At the r²SCAN level, tetragonal AlLiMg$_2$Te$_4$ (I$\bar{4}$2m) shows a ΔE$_f$ of -1.0 eV per atom.
According to vdW-DF-C09, Mg4SSe2Te (R3m) (remark: doubtful: it includes the strain energy of another functional's geometry) has a ΔE$_f$ of -1.2 eV per atom.
According to PET-OMat-S (machine-learned potential), tetragonal In$_3$AgAs$_2$Te$_2$ (P$\bar{4}$m2) has a ΔE$_f$ of -0.3 eV per atom.
At the AM05 level, Sr4ZnO5 (I4/m) (remark: doubtful: it includes the strain energy of another functional's geometry) shows a ΔE$_f$ of -2.3 eV per atom.
At the GGA-PBEsol level, triclinic ZnCu$_2$Br$_2$I$_2$ (P1) shows a ΔE$_f$ of -0.6 eV per atom.
According to GGA-PBEsol, rhombohedral GaSiP (R3m) has a ΔE$_f$ of -0.2 eV per atom.
At the vdW-DF2 level, WPt7 (Fm-3m) (remark: doubtful: it includes the strain energy of another functional's geometry) shows a ΔE$_f$ of 0.1 eV per atom.
At the r²SCAN+rVV10 level, tetragonal NbO (niobium(II) oxide) (P4/nmm) (remark: doubtful: it includes the strain energy of another functional's geometry) shows a ΔE$_f$ of -1.9 eV per atom. Measurements on NbO (Pm-3m) find a formation enthalpy of -2.1 eV/atom (298 K).
At the RPA@r²SCAN level, VGaSe2 (R-3m) shows a ΔE$_f$ of -0.5 eV per atom.
According to GGA-PBEsol, orthorhombic Sn$_4$CuLiScHf (Pmm2) has a ΔE$_f$ of -0.4 eV per atom.
According to r²SCAN, CoFeAs (P4/nmm) has a ΔE$_f$ of 0.0 eV per atom.
According to rMS-RPBEl, hexagonal ZnSe (zinc monoselenide) (P6$_3$/mmc) (remark: doubtful: it includes the strain energy of another functional's geometry) has a ΔE$_f$ of -0.3 eV per atom. When ZnSe (F-43m) is measured, the formation enthalpy is -163 kJ/mol.
At the r²SCAN+rVV10 level, triclinic Sn$_3$Ag$_2$GeAs$_6$ (P1) (remark: doubtful: it includes the strain energy of another functional's geometry) shows a ΔE$_f$ of 0.0 eV per atom.
According to PET-OMAD-S (machine-learned potential), Ge3SnS3Te (Amm2) has a ΔE$_f$ of -0.2 eV per atom.
According to optB88-vdW, hexagonal Pt$_5$Mo (P$\bar{6}$2m) (remark: doubtful: it includes the strain energy of another functional's geometry) has a ΔE$_f$ of -0.1 eV per atom.
According to r²SCAN+rVV10, orthorhombic Mn$_2$ClI$_5$ (Amm2) has a ΔE$_f$ of -0.9 eV per atom.
At the r²SCAN level, trigonal MoCsTeO$_6$ (P312) shows a ΔE$_f$ of -1.7 eV per atom.
At the r²SCAN+D3(BJ) level, trigonal WTiS$_3$Se (P3m1) shows a ΔE$_f$ of -1.1 eV per atom.
At the GGA-PBEsol level, Hg8S3Se4Te (P4/mmm) shows a ΔE$_f$ of -0.1 eV per atom.
According to r²SCAN, monoclinic SnCo (C2/m) has a ΔE$_f$ of 0.1 eV per atom. When SnCo (P6/mmm) is measured, the formation enthalpy is -0.15 eV/atom (298 K).
According to LDA, monoclinic Al$_2$Ga$_2$PSb$_3$ (C2) (remark: doubtful: it includes the strain energy of another functional's geometry) has a ΔE$_f$ of -0.2 eV per atom.
At the r²SCAN level, NiAg4 (Immm) shows a ΔE$_f$ of 0.2 eV per atom.
At the vdW-DF-cx level, tetragonal PbCaTe$_2$ (P4/mmm) shows a ΔE$_f$ of -1.1 eV per atom.
At the r²SCAN level, tetragonal Al$_4$NiCoRu$_2$ (P4mm) shows a ΔE$_f$ of -0.7 eV per atom.
According to MACE-MPA-0 (machine-learned potential), CsLiIn4Bi2 (P3m1) has a ΔE$_f$ of -0.1 eV per atom.
At the SevenNet-0 (machine-learned potential) level, trigonal YLaSiN$_2$O$_2$ (P3m1) shows a ΔE$_f$ of -1.9 eV per atom.
According to r²SCAN+rVV10, tetragonal Au$_6$PtAg (I4/mmm) (remark: doubtful: it includes the strain energy of another functional's geometry) has a ΔE$_f$ of 0.0 eV per atom.
At the PET-MAD-S 1.6 (machine-learned potential) level, monoclinic TaNb$_2$SiGe$_5$ (C2) shows a ΔE$_f$ of -0.3 eV per atom.
At the MS-B86bl level, monoclinic Nb$_2$Ag$_2$SeS$_5$ (Cm) (remark: doubtful: it includes the strain energy of another functional's geometry) shows a ΔE$_f$ of -0.5 eV per atom.
According to r²SCAN+D3(BJ), monoclinic WHf$_2$S$_2$Se$_4$ (Cm) (remark: doubtful: it includes the strain energy of another functional's geometry) has a ΔE$_f$ of -1.2 eV per atom.
At the LDA level, TaSn2PtS8 (P2/m) (remark: doubtful: it includes the strain energy of another functional's geometry) shows a ΔE$_f$ of -0.7 eV per atom.
According to mBEEF, tetragonal AgCoLa$_2$Mg (P4/mmm) has a ΔE$_f$ of -0.2 eV per atom.